1. Hf2BO (R-3m), keeping the Hf2CO lattice: WC density of states within about 0.2 eV of the Fermi energy 0.294 states/eV per atom, avg. Fermi velocity vF 6.727 10⁵ m/s
2. WMoO6 (Cmcm), biaxially strained by -4.5% in the (001) plane, cell otherwise fixed: DFT-PBEsol (remark: doubtful) strain energy 78.65 meV/atom, average in-plane stress (tensile positive) -22.38 GPa
3. K2CoAs2O7 (P-421m): DFT (r2SCAN) net magnetic moment μ 0.00 μ_B/atom
4. SnZnO2 (P3m1): DFT-PBE volume per atom 16.5 Å3/atom